ordered Mg0.4Zn0.6S0.2Te0.8 (R3m) by PBEsol => bulk modulus 46 GPa
In2Ga2TeSe2S (Cm) by optPBE-vdW => bulk modulus 22 GPa
cubic inverse perovskite Ba3SnN by PET-OMAD-S (machine-learned potential) => bulk modulus 33 GPa
Zn2Ni3As (R-3m) by MACE-MPA-0 (machine-learned potential) => bulk modulus 124 GPa
TePI (P3m1) by rVV10 => bulk modulus 30 GPa
ordered Cd0.25Hg0.5Zn0.25Te0.75S0.25 (Cm) by MACE-MPA-0 (machine-learned potential) => bulk modulus 39 GPa
Rb2Pt (Fm-3m) by PBEsol => bulk modulus 16 GPa
thortveitite-type Lu2Si2O7 by PET-OMAD-S (machine-learned potential) => bulk modulus 141 GPa
ordered Zr0.5Ti0.5Mn2 (F-43m) by PBEsol => bulk modulus 211 GPa
ordered BaS0.2Se0.8 (Immm) by PET-OMat-S (machine-learned potential) => bulk modulus 36 GPa
RuAl2 (I4/mmm) by PBEsol => bulk modulus 179 GPa
ordered Sc0.4In0.4Ga0.2N (R3m) by PET-OMAD-S+D3(BJ) (machine-learned potential) => bulk modulus 203 GPa
BaPbW2O8 (I-4m2) by PET-OMAD-S (machine-learned potential) => bulk modulus 59 GPa
Ca2HfZrP4 (P2/m) by PBEsol => bulk modulus 88 GPa
CoNi2In3 (P4/mmm) by PET-OMat-S (machine-learned potential) => bulk modulus 114 GPa
MoTaNbC3 (P-3m1) by HSE06 => bulk modulus 350 GPa
Ag2Pd2Al3 (Imm2) by PBEsol => bulk modulus 131 GPa
Ba2ZrSnO6 (I4/m) by PBEsol => bulk modulus 159 GPa
AuInSn (F-43m) by PBEsol => bulk modulus 75 GPa
Sr2ZnSi3 (Cm) by PBEsol => bulk modulus 52 GPa
BaMg2PtAu (I4mm) by PBEsol => bulk modulus 60 GPa
Ca2MgTe3 (P-3m1) by PET-OMAD-S (machine-learned potential) => bulk modulus 43 GPa
Ba3HfTi2O9 (P-3m1) by PBEsol => bulk modulus 175 GPa
ZrPbO4 (I41md) by MACE-MPA-0 (machine-learned potential) => bulk modulus 147 GPa